formula, symmetry, case, functional, calculated lowest direct band-gap energy E_dir [eV]
LiSbS2, "R-3m, No. 166", uniaxial strain ∥ [11-20]: +2%, GGA-PBEsol, 0.853